First-principles data

hybrid DFT (HSE06) predicts that In4AlPSb4 (#44) has a formation energy of -0.24 eV per atom.
BEEF-vdW gives As substituting for P in Ag2PO4 (Fddd) (1 in 6) a DOS near E_F (about ±0.4 eV) of 0.390 states/eV per atom.
N12 predicts that S substituting for C (next to 6 W) in NbW2C3 (P-6m2) (1 in 12) has an energy of substitution of 0.00 eV.
DFT (PBEsol) gives a LaNi2BiAs(100) slab (#129) (4.4 Å thin film) (remark: doubtful: the cells may differ in a second way, such as a distortion that only some of them made, so their differences needn't come from the stated change) an E_vac − E_F of 4.05 eV.
HISS gives a Sc2MoO6(001) slab (#136) (4.6 Å thin film) a theoretical energy gap of 3.93 eV.
hybrid DFT (HSE06) predicts that a neutral Ni antisite on the Cu site (next to 11 Cu and 1 Ni) in CoNi2Cu5 (#6) (32-atom supercell, elemental reference states) (remark: doubtful: it includes the strain energy of another functional's geometry) has a formation energy E_f of -0.12 eV.
HISS predicts that a Cd2HgTe3(100) slab (#31) (4.6 Å thin film) has a theoretical energy gap of 2.69 eV.
MACE-MPA-0 (machine-learned potential) predicts that Ti8Ir2AgAu (#139) has a formation energy of -0.46 eV per atom.
DFT (r2SCAN) predicts that a Sc6IrSb2(10-10) slab (#189) (13.2 Å thin film) has a specific surface energy of 1.01 J/m2.
DFT (r2SCAN) gives a neutral vacant Zn site (site 1 of 3) in 6H-zinc sulfide (#186) (periodic cell with 36 atoms) (remark: doubtful: the moment doesn't fit the electron count, so bands are partly filled on this k-mesh) a total spin moment per cell of 1.016 Bohr magnetons and a maximum local spin moment of 0.142 Bohr magnetons.
DFT (r2SCAN) gives a neutral Li vacancy in LiF2H (P63/mmc) (32-atom cell) a mean outward relaxation of the nearest neighbours around the defect of 0.114 Å and a maximum change in position of a host atom of 0.121 Å.
DFT (PBEsol) predicts that Pd3Ag2Sn (#65) has a formation energy of -0.31 eV per atom.
optPBE-vdW gives a neutral vacant Y site (site 2 of 3) in Y6ScGaN8 (#166) (periodic cell with 48 atoms) (remark: doubtful: the moment doesn't fit the electron count, so bands are partly filled on this k-mesh) a total spin moment per cell of 2.255 Bohr magnetons and a maximum local spin moment of 0.205 Bohr magnetons.
r2SCAN+D3(BJ)-ATM gives a Zr dopant on a Sc site in Sc3RhGa3Si2 (#157) (1/9 substitution) a DOS near E_F (about ±0.4 eV) of 0.328 states/eV per atom.
PBEsol+D3(BJ) predicts that Si2Sb2Te3S3 (#1) (remark: doubtful: it includes the strain energy of another functional's geometry) has a ΔE_mix vs. R-3 SiSbTe3 and R-3 SiSbS3 of 19.90 meV per atom.
DFT (PBEsol) gives V substituting for Pd in TiPd2 (I4/mmm) (1 in 18) a DOS near E_F (about ±0.4 eV) of 0.704 states/eV per atom, a spin polarization near E_F of 7.60 %, a total spin moment per cell of 2.588 Bohr magnetons and a maximum local spin moment of 1.883 Bohr magnetons.